Computed values

CCSD(T)//ωB97X-D3(BJ) run on Cl-loss channel forming GeHF₂⁻ in DEA to gaseous GeHF₂Cl (remark: not checked against measurements) finished: 0 K thermochemical threshold energy = 1.54 eV
ωB97X-D3(BJ) run on gaseous Co(SiH3)(CO)4, name: tetracarbonyl(silyl)cobalt finished: charge on the Co atom from Hirshfeld population analysis (HPA) = -0.09 e, Hirshfeld charge of the silyl group = -0.02 e, minimum Hirshfeld charge on a single CO ligand = 0.02 e, most positive carbonyl ligand charge (Hirshfeld) = 0.05 e